We ran DFT-PBEsol on Ti$_2$SeS [Imm2, orthorhombic] (remark: doubtful) and found that its mean Fermi speed is 2.481 10⁵ m/s. When a Ta$_2$Si(101) slab [I4/mcm, tetragonal] (7.9 Å thin film) is calculated with DFT-PBE, the avg. NN distance r$_{NN}$ is 2.585 angstrom, the slab thickness between the outermost nuclei is 6.290 angstrom and the minimum distance between any two atoms is 2.500 angstrom. We ran DFT-r2SCAN on MnZnS2 [P3m1] (remark: not the ground state) and found that its V/N is 20.9 Å³/atom. When a 2D slab of ScVTe$_{10}$ [Amm2, orthorhombic] (1-layer-thick film) is calculated with PBE+D3(BJ) (remark: doubtful), the magnetic moment is 0.07 μB/atom.